First-principles data

Sc2MnCo2Al [C2/m] by PBEsol -> mean nearest-neighbour (NN) distance of manganese for a coordination number of 12 2.685 Å, mean nearest-neighbour (NN) distance of cobalt for a coordination number of 12 2.682 Å